LDA on r²SCAN+rVV10 geometries run on the 180° domain wall on (010) in polar orthorhombic (Pca21) ZrO2, with the tetragonal pattern reversed and the polar layers in register, which is locally Pbca, at -2% biaxial strain across the polar axis (remark: not checked against measurements) finished: domain wall formation energy (DWE) = -56.5 mJ/m², wall-migration energy barrier for a single step of the entire wall, with O moving across the cation plane = 183.7 mJ/m²
r²SCAN run on the 180° domain wall on (110) in polar orthorhombic (Pca21) HfO2, with the tetragonal pattern reversed and the polar layers in register (remark: not checked against measurements) finished: domain wall formation energy (DWE) = 184.7 mJ/m², wall-migration energy barrier for a single step of the entire wall, with O moving across the cation plane = 53.6 mJ/m², polarization step across the DW, with oxygen crossing the cation plane = 138.7 μC/cm2